First-principles data

compound, space group, system, theory, result
ZrHfCN, R3m, -, DFT (LDA), DOS near E_F (about ±0.4 eV) 0.243 states/eV per atom
AgTi2(001) surface, I4/mmm, 11.8 Å thick film, DFT (PBE), DOS near E_F (about ±0.2 eV) 1.654 states/eV per atom